Simulation summary

Calculations on Si-site B in zirconium disilicide (ZrSi$_2$) (space group Cmcm) (the 4c Si site whose nearest neighbor is Si at 2.39 Å) with PBEsol (remark: not checked against measurements) yield a ΔE$_f$ relative to the most stable B site (Si-rich limit set by E$_f$ = 0 for a native defect) of 0.35 eV.
With PBEsol, we obtain for off-center B on V's site in VSi2 (space group P6222) (remark: not checked against measurements; only metastable, as the same atoms are lower as a pair) a ΔE$_f$ relative to the most stable B site (Si-rich limit set by E$_f$ = 0 for a native defect) of 0.62 eV.